Calculated properties

Within DFT (r2SCAN), Pd at the Σ11 (332)[1-10] symmetric tilt grain boundary of fcc Cu (solute on the Cu site 3.3 Å away from the interface plane, boundary area of 1.20 nm² per solute atom) (remark: this method missed its lab check) is found to have an E_seg relative to a substitutional site in bulk Cu (negative if bound) of -0.03 eV.